Computed values

compound & symmetry & system & theory & remark & result \\
\hline
cubic Sc$_{2}$O$_{3}$ & No. 206 & Ru at the Sc position (Ru$_{Sc}$), on the 8a site with 6 O neighbours at a mean 2.12 Å & HSE06 & - & zero phonon line (electron capture at charge +1) 2.91 eV; relaxation energy (electron capture at charge +1) 0.95 eV; mean phonon energy (electron capture at charge +1) 78 meV; lower bound on the Huang Rhys factor (electron capture at charge +1) 12.2; classical barrier to nonradiative capture (electron capture at charge +1) 1.02 eV; emission peak if radiative (electron capture at charge +1) 1.96 eV \\
Zn$_{3}$MgSe$_{4}$ & No. 215 & Fe at the Zn position (Fe$_{Zn}$), an ordered alloy & r2SCAN with HSE06 band edges & this method missed its lab check on levels & zero phonon line (electron capture at charge +1) 1.75 eV; relaxation energy (electron capture at charge +1) 0.30 eV; mean phonon energy (electron capture at charge +1) 24 meV; lower bound on the Huang Rhys factor (electron capture at charge +1) 12.4; classical barrier to nonradiative capture (electron capture at charge +1) 1.79 eV; emission width at 300 K (electron capture at charge +1) 0.30 eV \\
zircon-type HfSiO$_{4}$ & - & Gd at the Hf position (Gd$_{Hf}$) & r2SCAN with HSE06 band edges + a polaron self-interaction correction & this method missed its lab check on levels & zero phonon line (electron capture at charge 0) 6.40 eV; relaxation energy (electron capture at charge 0) 1.07 eV; mean phonon energy (electron capture at charge 0) 74 meV; lower bound on the Huang Rhys factor (electron capture at charge 0) 14.6; classical barrier to nonradiative capture (electron capture at charge 0) 6.60 eV; emission width at 300 K (electron capture at charge 0) 0.70 eV \\
Si2CN4 & Aea2 & Ta on Si's site & HSE06 & this method missed its lab check on levels & zero phonon line (hole capture at charge 0) 3.22 eV; relaxation energy (hole capture at charge 0) 0.91 eV; mean phonon energy (hole capture at charge 0) 102 meV; classical barrier to nonradiative capture (hole capture at charge 0) 1.46 eV; emission peak if radiative (hole capture at charge 0) 2.31 eV; emission width at 300 K (hole capture at charge 0) 0.73 eV \\
zinc-blende GaSb & - & Re at the Ga position (Re$_{Ga}$) & DD-RSH-CAM & an unsure finite-size correction & zero phonon line (hole capture at charge -1) 0.83 eV \\
AlGa$_{3}$P$_{4}$ & No. 215 & Ge at the P position (Ge$_{P}$), an ordered alloy & HSE06 & not checked against measurements & zero phonon line (electron capture at charge 0) 1.81 eV; relaxation energy (electron capture at charge 0) 0.33 eV; mean phonon energy (electron capture at charge 0) 37 meV; lower bound on the Huang Rhys factor (electron capture at charge 0) 9.0; classical barrier to nonradiative capture (electron capture at charge 0) 1.62 eV; emission peak if radiative (electron capture at charge 0) 1.47 eV \\
1T-HfS$_{2}$ & - & Bi at the S position (Bi$_{S}$) & HSE06 & a charge may not be stable; not checked against measurements & zero phonon line (hole capture at charge -1) 1.35 eV; relaxation energy (hole capture at charge -1) 0.41 eV; mean phonon energy (hole capture at charge -1) 23 meV; lower bound on the Huang Rhys factor (hole capture at charge -1) 17.6; classical barrier to nonradiative capture (hole capture at charge -1) 0.54 eV; emission peak if radiative (hole capture at charge -1) 0.94 eV \\
ferroelectric NbLiO$_{3}$ & - & Pt at the Li position (Pt$_{Li}$) & r2SCAN with HSE06 band edges & - & zero phonon line (hole capture at charge -1) 2.98 eV; relaxation energy (hole capture at charge -1) 0.99 eV; mean phonon energy (hole capture at charge -1) 50 meV; lower bound on the Huang Rhys factor (hole capture at charge -1) 19.7; classical barrier to nonradiative capture (hole capture at charge -1) 1.01 eV; emission width at 300 K (hole capture at charge -1) 0.61 eV \\
tetragonal PbTiO3 & P4mm & Ir on Pb's site & DD-RSH-CAM & - & zero phonon line (electron capture at charge 0) 2.06 eV; relaxation energy (electron capture at charge 0) 0.97 eV; mean phonon energy (electron capture at charge 0) 67 meV; lower bound on the Huang Rhys factor (electron capture at charge 0) 14.6; classical barrier to nonradiative capture (electron capture at charge 0) 0.30 eV; emission peak if radiative (electron capture at charge 0) 1.09 eV \\
ZrHfO$_{4}$ & No. 2 & interstitial Mn atom (Mn$_{i}$), an ordered alloy & HSE06 & a lower state may be missing; this method missed its lab check on levels & zero phonon line (electron capture at charge +3) 3.21 eV; relaxation energy (electron capture at charge +3) 1.16 eV; emission peak if radiative (electron capture at charge +3) 2.04 eV; emission width at 300 K (electron capture at charge +3) 0.69 eV \\
alpha-Sb$_{2}$Te$_{3}$ & - & Cr at the Sb position (Cr$_{Sb}$) & HSE06 & an unsure finite-size correction; this method missed its lab check on levels & zero phonon line (electron capture at charge 0) 0.31 eV \\
ferroelectric orthorhombic HfO$_{2}$ & - & Co at the Hf position (Co$_{Hf}$) & HSE06 & this method missed its lab check on levels & zero phonon line (electron capture at charge -1) 4.06 eV; relaxation energy (electron capture at charge -1) 1.23 eV; mean phonon energy (electron capture at charge -1) 71 meV; lower bound on the Huang Rhys factor (electron capture at charge -1) 17.4; classical barrier to nonradiative capture (electron capture at charge -1) 1.62 eV; emission peak if radiative (electron capture at charge -1) 2.83 eV \\